DFT results

formula	space group	theory	average partial charge on magnesium by Bader partitioning [e]	average partial charge on zirconium by Bader partitioning [e]	average partial charge on platinum by Bader partitioning [e]
trigonal Pt3ZrMg2	P-3m1	r²SCAN	1.62	1.87	-1.71